Calculated properties

## Cs4SnSiP4 (C2, no. 5)
r2SCAN+rVV10 results
cell volume per atom: 34.2 Å³/atom

## ZnHfF6 (P42/m)
r2SCAN results
net magnetization: 0.00 μB/atom

## Ho2Ni2BeB6 (Cmmm, no. 65), element: Be
a learned potential, harmonic, on a structure that the potential relaxed and DFT didn't results
lowest Γ-point optical phonon frequency from a machine-learned potential (negative if imaginary): 128 cm-1
ω_max(Γ) (MLIP, no LO-TO splitting): 950 cm-1
phonon ω_min over cell-doubling q (ML potential, < 0 if imaginary): 95 cm-1
frequency of the most unstable phonon mode with a machine-learned interatomic potential (negative, or 0 if all modes are stable): 0 cm-1
upper limit of the phonon spectrum predicted by an ML potential: 965 cm-1
mean phonon frequency ⟨ω⟩ (MLIP): 422 cm-1

## Cs3S4I9 (P2, no. 3), gap: HSE06, wavelength: 589, thickness: 500
r2SCAN+rVV10 with independent particles and HSE06's gap results
difference in optical absorption threshold between polarizations: 0.40 eV
α at λ = 589 nm: 0.00 per μm
photovoltaic efficiency limit for an absorber thickness of 500 nm: 8.9 %
independent-particle electronic dielectric constant: 4.66

## LiIn2Sb (P4/mmm, no. 123)
r2SCAN, from the optical spectrum results
free-carrier plasma energy: 7.70 eV

## 2H-gallium antimonide
r2SCAN+rVV10, averaged at 300 K results
average hole effective mass: 0.40 m₀
experiment: GaSb (F-43m): hole mass 0.28 m_e

## Ca2Pt4Zn3Al3 (P6/mmm, no. 191)
r2SCAN+rVV10 results
computed E_gap: 0.00 eV

## YZrCu4Si4 (P4/mmm, no. 123)
r2SCAN results
cell volume per atom: 14.9 Å³/atom

## schiavinatoite (NbBO4)
r2SCAN results
ω_max(Γ) without LO-TO splitting: 986 cm-1
phonon frequency ω of the strongest Raman-active mode with 120 < ω < 400 cm⁻¹: 239 cm-1
dS/dΩ of the strongest Raman line within 120–400 cm⁻¹: 99.1 10⁻⁹ per cm and steradian
total Raman efficiency S_tot in the 120–400 cm⁻¹ window without LO lines: 143.9 10⁻⁹ per cm and steradian
integrated intensity of the strongest Raman peak between 120 and 400 cm⁻¹ relative to the whole spectrum: 7 %

## RaIF (P4/nmm, no. 129), temperature: 300
Boltzmann equation in r2SCAN results
average lattice thermal conductivity at 300 K (r2SCAN): 1.46 W m-1 K-1

## Sc4Se4S (I4/m, no. 87)
r2SCAN results
E_form: -1.98 eV per atom

## SrPd9As2P3 (P63/mmc, no. 194)
r2SCAN results
net magnetization: 0.00 μB/atom

## Li2ZnO2 (P-4m2, no. 115)
r2SCAN+D4 results
volumetric mass density: 3.96 g/cc
energy above the lowest-energy combination of other phases: 89 meV per atom

## Ca2Pt7AlP3 (I-4m2, no. 119)
phonons alone in r2SCAN, at 300 K results
electron MFP at 300 K from r²SCAN: 4.3 nm

## KTh2Te6 (I4/mmm, no. 139)
r2SCAN, for the best-conducting or the mean polarisation results
lowest plasmon energy for the electric field along the most conductive direction or averaged over directions: 15.37 eV

## skutterudite Sn3Ir2Se3 (R-3, no. 148)
r2SCAN results
net magnetization: 0.00 μB/atom

## YBiNb2O8 (C2, no. 5)
r2SCAN results
static dielectric constant κ: 33.3

## La3Bi3Te2 (I4/mmm), wavelength: 633, thickness: 10
r2SCAN results
lowest plasma energy ħω_p over all polarisations: 0.78 eV
reflectance at 633 nm: 36 %
plasmonic quality factor −ε1/ε2 at 633 nm: 0.00
lightness L*: 71
CIE a*: -8
CIELAB yellow-blue coordinate b*: 5

## RbSn2F5 (Cm, no. 8)
HSE06 results
computed E_gap: 2.82 eV

## MgAl2P2 (P63/mmc, no. 194)
r2SCAN results
net magnetization: 0.00 μB/atom

## Ag2BiSbS4 (Imma, no. 74)
HSE06 results
computed E_gap: 1.01 eV

## Ag2HgSnS4 (I-42m, no. 121)
r2SCAN results
energy above the lowest-energy combination of other phases: -3 meV per atom

## LiGaSi2N4 (Pc)
r2SCAN results
cell volume per atom: 9.9 Å³/atom

## thallium molybdate (P212121, no. 19)
r2SCAN+rVV10 results
volumetric mass density: 7.12 g/cc
cohesive energy Ec: 4.83 eV per atom

## Ba2Pd (P-3m1, no. 164)
r2SCAN results
volumetric mass density: 4.52 g/cc
energy above the lowest-energy combination of other phases: -19 meV per atom
cohesive energy Ec: 3.18 eV per atom
electronic density of states at the Fermi level N(EF): 0.46 per eV per atom

## tantalum disilicide (Cmcm, no. 63)
r2SCAN+rVV10 results
E_form: -0.27 eV per atom
experiment: TaSi2 (P6222): formation enthalpy -27.9 kcal/mol (298 K)

## SrGaCl3 (R3c, no. 161)
HSE06 results
computed minimum direct band gap: 4.95 eV

## SrIn3 (Pm-3m, no. 221), wavelength: 532, thickness: 10
PBEsol, from the optical spectrum results
free-carrier plasma energy: 6.70 eV

## LaRu (Pnma, no. 62)
r2SCAN results
volumetric mass density: 7.77 g/cc
cohesive energy Ec: 5.28 eV per atom
electronic density of states at the Fermi level N(EF): 0.517 per eV per atom

## IrPd6Pt9P2 (C2/m)
r2SCAN results
flat-surface solar absorptance: 29 %
plasmonic quality factor −ε1/ε2 at 633 nm: 0.58
reflectance at 633 nm: 69 %
visible light transmission (VLT) at 10 nm film thickness: 20 %
difference in reflectivity between polarization directions at a wavelength of 633 nm: 7 points
plasma frequency anisotropy ωp,mid/ωp,max along the principal axes: 0.82

## KBi2Te4 (P4/mmm, no. 123)
r2SCAN results
flat-surface solar absorptance: 29 %
plasmonic quality factor −ε1/ε2 at 633 nm: 1.75
reflectance at 633 nm: 70 %
difference in reflectivity between polarization directions at a wavelength of 633 nm: 57 points

## Rb2LiAlH6 (Fm-3m), element: Al, hole: whole
r2SCAN, with a whole hole results
position of the first maximum in the first derivative of the full-core-hole Al K-edge XAS spectrum: 1562.6 eV
photon energy of the first Al K-edge NEXAFS peak (FCH): 1563.2 eV
cross-section σ at the first aluminum K-edge NEXAFS peak with a full 1s hole: 0.379 Mb
energy of the strongest Al K-edge peak (full core hole): 1563.2 eV